Computed values

r2SCAN predicts that the B–vacancy pair moving on the C sublattice in diamond-cubic carbon (-1 charge state, unpaired electrons: 2) (remark: this method missed its lab check) has a migration energy barrier for 3D percolation of 4.28 eV.
r2SCAN gives the N–vacancy pair moving on the O sublattice in rutile germanium oxide (P4_2/mnm) (+1 charge state) a migration energy (Em) for three-dimensional transport of 2.54 eV and a peak energy of the highest guest-atom jump of 2.54 eV.
r2SCAN predicts that diffusion of interstitial F in fcc aluminum (Fm-3m) has a migration energy (Em) for three-dimensional transport of 0.56 eV.
r²SCAN on a learned potential's paths gives V_Ni migration in Ni (nickel) (Fm-3m) (path: the easiest) a barrier height for migration of 1.15 eV.
HSE06 predicts that diffusion of interstitial Be in bixbyite yttrium(III) oxide (Ia-3) (+2 charge state) has a migration energy (Em) for three-dimensional transport of 2.14 eV.
r2SCAN gives diffusion of interstitial S in ordered zinc-blende InGaAs2 (neutral) a migration energy within the (0 0 1) plane of 0.88 eV.
RPA+ on HSE06's orbitals predicts that diffusion of interstitial P in zircon-type hafnium orthosilicate (-1 charge state) (remark: this method missed its lab check) has a migration energy barrier in the [0 0 1] direction of 0.96 eV.
RPA+ on r²SCAN's orbitals gives diffusion of interstitial P in β-gallia (+3 charge state) (remark: this method missed its lab check) a migration energy barrier in the [0 1 0] direction of 1.90 eV.
RPA+ on HSE06's orbitals predicts that diffusion of interstitial Sn in corundum aluminium oxide (neutral) (remark: In r2SCAN a form with the displaced host atom further from the guest, or the host further rearranged, lies up to 0.4 eV below the lowest compact form; this method missed its lab check) has a migration energy barrier for 3D percolation of 2.14 eV.
HSE06 predicts that diffusion of interstitial Mo in diamond-cubic germanium (Fd-3m) (+1 charge state, unpaired electrons: 1) (remark: The search reached its limit of time before it had tried every likely hop, so a lower path is likelier than usual; The program warned of excitonic_instability at the lowest form or on the highest hop, so an electronic state may not be the lowest; If the spin changes on the way, to 3 unpaired electrons, the barrier in r2SCAN could be as low as 0.68 eV; If the spin changes on the way, to 5 unpaired electrons, the barrier in r2SCAN in the smaller cell could be as low as 0.83 eV) has a migration energy (Em) for three-dimensional transport of 1.11 eV.
HSE06 gives diffusion of interstitial In in ordered zinc-blende SiGe (+1 charge state) (remark: In r2SCAN the search met a form with two or more host atoms on other elements' sites, 1.3 eV under the path's top) a migration energy barrier for 3D percolation of 1.60 eV.
HSE06 on a learned potential's paths predicts that diffusion of interstitial Ag in AgPO3 (silver metaphosphate) (P2_1/c) (ion charge: 1, path: the easiest) has a barrier height for migration of 0.27 eV.
HSE06 gives Cl migration by the interstitial mechanism in GaAs (zinc-blende, charge -1) (remark: not checked against measurements) a migration energy barrier for 3D percolation of 0.89 eV.
r2SCAN predicts that diffusion of interstitial Cu in anatase titania (I4_1/amd) (+1 charge state) has a migration energy (Em) for three-dimensional transport of 0.57 eV.
RPA+ on r²SCAN's orbitals predicts that Ru migration by the interstitial mechanism in AlAs (zinc-blende, charge 0, unpaired electrons: 2) has a migration energy barrier for 3D percolation of 1.40 eV.
r²SCAN+rVV10 on a learned potential's paths gives V_O migration in alpha-stannous oxide (P4/nmm) (path: the easiest) a barrier height for migration of 1.25 eV.